DFT results

Q: What does r2SCAN-D4//ωB97X-D3(BJ) give for the gas-phase ion-pair formation e⁻ + SiH3Me → SiH2Me⁺ + H⁻ + e⁻ (remark: not checked against measurements)?
A: The thermochemical onset at 0 K is 10.58 eV.

Q: What does PBE0-D3(BJ)//ωB97X-D3(BJ) give for the HfCl3 + rearranged NiPr2⁺ + 2e⁻ channel in the electron ionization of gas-phase HfCl3(NiPr2) (remark: not checked against measurements)?
A: The thermochemical onset at 0 K is 9.37 eV.

Q: What does ωB97M-V//ωB97X-D3(BJ) give for the gas-phase ion-pair dissociation e⁻ + CHF2CHF → C2HF3⁺ + H⁻ + e⁻ (parent molecule: 1,2,2-trifluoroethyl radical) (remark: not checked against measurements)?
A: The thermochemical onset at 0 K is 10.88 eV.

Task: estimate the CCSD(T)//ωB97X-D3(BJ) result for the gas-phase electron-impact dissociative ionization RuO2H2 + e⁻ → H⁺ + RuO2H + 2e⁻ (remark: not checked against measurements; some of this molecule's thresholds have a large triples correction).
Answer: thermochemical onset at 0 K 16.63 eV

Task: estimate the CCSD(T)//ωB97X-D3(BJ) result for the gas-phase dissociative ionization e⁻ + InMe2Br → InMe2 + Br⁺ + 2 e⁻ (remark: not checked against measurements).
Answer: thermochemical onset at 0 K 15.47 eV

Q: What does PBE0-D3(BJ)//ωB97X-D3(BJ) give for the gas-phase ion-pair formation e⁻ + MgCl(SMe) → Mg(SMe)⁺ + Cl⁻ + e⁻ (remark: not checked against measurements)?
A: The thermochemical onset at 0 K is 8.23 eV.

Q: What does PBE0-D3(BJ)//ωB97X-D3(BJ) give for the gas-phase dissociative ionization e⁻ + MnMe2 → MnMe + CH3⁺ + 2 e⁻ (remark: not checked against measurements; a ground state's spin is unsure)?
A: The thermochemical onset at 0 K is 12.68 eV.

Task: estimate the r2SCAN-D4//ωB97X-D3(BJ) result for the gas-phase dissociative ionization e⁻ + IF7 → IF6⁺ + F + 2 e⁻ (remark: not checked against measurements).
Answer: thermochemical onset at 0 K 12.02 eV

Q: What does ωB97M-V//ωB97X-D3(BJ) give for the gas-phase ion-pair dissociation e⁻ + RhOCl2 → RhOCl⁺ + Cl⁻ + e⁻ (remark: not checked against measurements; a ground state's spin is unsure)?
A: The thermochemical onset at 0 K is 9.09 eV.

Task: estimate the B2GP-PLYP-D3(BJ)//ωB97X-D3(BJ) result for the gas-phase EI fragmentation Mn(OAc) + e⁻ → [OAc]⁺ (rearrangement ion) + Mn + 2e⁻ (remark: not checked against measurements).
Answer: thermochemical onset at 0 K 11.25 eV

Task: estimate the PBE0-D3(BJ)//ωB97X-D3(BJ) result for the gas-phase dissociative ionization e⁻ + SiF3(NHMe) → SiF2(NHMe)⁺ + F + 2 e⁻ (remark: not checked against measurements).
Answer: thermochemical onset at 0 K 14.12 eV

Task: estimate the B2GP-PLYP-D3(BJ)//ωB97X-D3(BJ) result for the gas-phase dissociative ionization e⁻ + GeH3Me → GeH2Me + H⁺ + 2 e⁻ (remark: not checked against measurements).
Answer: thermochemical onset at 0 K 17.11 eV

Q: What does PBE0-D3(BJ)//ωB97X-D3(BJ) give for the gas-phase ion-pair dissociation e⁻ + MoO2S → MoO2⁺ + S⁻ + e⁻ (remark: not checked against measurements)?
A: The thermochemical onset at 0 K is 10.76 eV.

Task: estimate the CCSD(T)//ωB97X-D3(BJ) result for the gas-phase dissociative ionization e⁻ + SbH2(vinyl) → SbH(vinyl) + H⁺ + 2 e⁻ (remark: not checked against measurements).
Answer: thermochemical onset at 0 K 16.32 eV

Q: What does PBE0-D3(BJ)//ωB97X-D3(BJ) give for the gas-phase dissociative electron attachment e⁻ + nPr → C2H5⁻ + CH2 (parent molecule: propyl radical) (remark: not checked against measurements)?
A: The thermochemical onset at 0 K is 4.53 eV.

Q: What does ωB97M-V//ωB97X-D3(BJ) give for dissociative electron ionisation of an isolated MoClBr3 molecule into MoBr3⁺, atomic chlorine and 2 outgoing electrons (remark: not checked against measurements)?
A: The thermochemical onset at 0 K is 12.18 eV.

Q: What does PBE0-D3(BJ)//ωB97X-D3(BJ) give for the CrOCl⁻ + Cl dissociation channel of electron attachment to an isolated CrOCl2 molecule (remark: not checked against measurements)?
A: The thermochemical onset at 0 K is 1.66 eV.

Task: estimate the r2SCAN-D4//ωB97X-D3(BJ) result for the GeH2Br⁻ + Br dissociation channel of electron attachment to an isolated GeH2Br2 molecule (remark: not checked against measurements).
Answer: thermochemical onset at 0 K 1.08 eV

Q: What does r2SCAN-D4//ωB97X-D3(BJ) give for the gas-phase ion-pair formation e⁻ + Hf(NH2)4 → Hf(NH2)3⁺ + NH2⁻ + e⁻ (remark: not checked against measurements)?
A: The thermochemical onset at 0 K is 9.65 eV.

Task: estimate the CCSD(T)//ωB97X-D3(BJ) result for the gas-phase dissociative electron attachment e⁻ + SF3Cl → SF2Cl + F⁻ (remark: not checked against measurements).
Answer: thermochemical onset at 0 K 0.42 eV

Task: estimate the B2GP-PLYP-D3(BJ)//ωB97X-D3(BJ) result for the gas-phase dissociative electron attachment e⁻ + HfCpMe3 → HfMe3 + Cp⁻ (remark: not checked against measurements).
Answer: thermochemical onset at 0 K 3.05 eV

Q: What does r2SCAN-D4//ωB97X-D3(BJ) give for ion-pair production in the gas phase (e + Ru(CO)4(PF3) → Ru(CO)4⁺ + PF3⁻ + e) (remark: not checked against measurements)?
A: The thermochemical onset at 0 K is 9.39 eV.

Task: estimate the PBE0-D3(BJ)//ωB97X-D3(BJ) result for the gas-phase dissociative ionization e⁻ + Si(NH2)(OMe)2 → Si(OMe)2 + NH2⁺ + 2 e⁻ (remark: not checked against measurements).
Answer: thermochemical onset at 0 K 13.62 eV

Task: estimate the r2SCAN-D4//ωB97X-D3(BJ) result for the gas-phase dissociative electron attachment e⁻ + WO2(OMe)2 → WO(OMe)2 + O⁻ (remark: not checked against measurements).
Answer: thermochemical onset at 0 K 5.81 eV